Simulation summary

| Compound | Space group | Case | Method | Remark | Result |
|---|---|---|---|---|---|
| 4H-carborundum | - | complex formed by Cl on the C site and an interstitial O atom, 4H polytype, charge 0, spin 1/2, on the quasi-cubic site of C, about Cs symmetry, nucleus: Si with 4 C at 1.87 to 1.90 Å and 1 Si at 2.59 Å, 2.59 Å from the atom with the most spin, mean of 2 alike | r2SCAN on HSE06 geometries | - | N↑ − N↓ in the atom's Voronoi cell 0.058 electrons |
| cubic indium monophosphide | F-43m, No. 216 | missing P atom, charge +2, spin 1/2, about C3v symmetry, nucleus: P with 4 In at 2.51 to 2.59 Å, 2.51 Å from the atom with the most spin, mean of 6 alike | r2SCAN on HSE06 geometries | this charge is never the stable one | N↑ − N↓ in the atom's Voronoi cell 0.017 electrons |
| diamond cubic elemental silicon | Fd-3m, No. 227 | complex formed by substitutional Sn and interstitial Si, charge +1, spin 1/2, about Cs symmetry, nucleus: Si with 6 Si at 2.43 to 2.77 Å and 1 Sn at 2.68 Å, part of the defect and with the most spin | HSE06 | this charge is never the stable one | N↑ − N↓ in the atom's Voronoi cell 0.245 electrons; spin-up minus spin-down s occupation in the atom's PAW sphere 0.010 electrons; p contribution to the site's PAW-sphere spin magnetisation 0.086 electrons; d-orbital spin population in the atom's PAW sphere 0.006 electrons |
| alpha-quartz silicon(IV) oxide | P3₂21, No. 154 | Pt on the Si site, charge +1, spin 1/2, about C2 symmetry, nucleus: Pt with 4 O at 1.83 to 1.89 Å, part of the defect and with the most spin | r2SCAN on HSE06 geometries | the ground state is unsure | N↑ − N↓ in the atom's Voronoi cell 0.424 electrons |
| ferroelectric orthorhombic hafnium(IV) oxide | - | complex formed by an interstitial H atom and interstitial O, charge 0, spin 1/2, about C1 symmetry, nucleus: Hf with 8 O at 2.07 to 2.25 Å, 2.22 Å from the atom with the most spin | r2SCAN on HSE06 geometries | this charge is never the stable one; the electron may be partly the host's own | N↑ − N↓ in the atom's Voronoi cell -0.009 electrons |
| InGaZnO4 | P2/m | Cr on Ga's site, Ga and Zn ordered in rows, charge 0, spin 3/2, about Cs symmetry, nucleus: Cr with 5 O at 1.90 to 2.04 Å, part of the defect and with the most spin | HSE06 | - | N↑ − N↓ in the atom's Voronoi cell 2.818 electrons; spin-up minus spin-down s occupation in the atom's PAW sphere 0.023 electrons; p contribution to the site's PAW-sphere spin magnetisation 0.029 electrons; d-orbital spin population in the atom's PAW sphere 2.768 electrons |
| sinoite (disilicon dinitride oxide) | - | Al on the Si site, charge +1, spin 1, about C1 symmetry, nucleus: Si with 1 O at 1.60 Å and 3 N at 1.70 to 1.77 Å, 1.77 Å from the atom with the most spin | DD-PBE0 on HSE06 geometries | - | N↑ − N↓ in the atom's Voronoi cell -0.004 electrons |
| β-trisilicon tetranitride | - | complex formed by Al on the Si site and C on the Si site, charge 0, spin 1/2, about C1 symmetry, nucleus: Si with 4 N at 1.72 to 1.74 Å, 1.72 Å from the atom with the most spin, the higher in isotropic coupling's size of 2 such | PBEsol on HSE06 geometries | - | N↑ − N↓ in the atom's Voronoi cell 0.009 electrons |